1. PbAt<sub>2</sub>, freestanding sheet, bilayer, one layer rotated by 180°, At directly above At: r²SCAN+rVV10 calculated E<sub>gap</sub> 2.17 eV
2. Cu<sub>3</sub>FeSe<sub>4</sub> (space group #215): PBEsol arithmetic mean of the Voigt and Reuss shear moduli 17.70 GPa, Young's modulus (Voigt–Reuss–Hill average) 45.61 GPa, elastic stiffness constant C<sub>11</sub> 63.24 GPa, elastic stiffness constant C<sub>12</sub> 22.31 GPa, elastic stiffness constant C<sub>44</sub> 16.06 GPa, Voigt-Reuss-Hill Poisson ratio ν<sub>VRH</sub> 0.289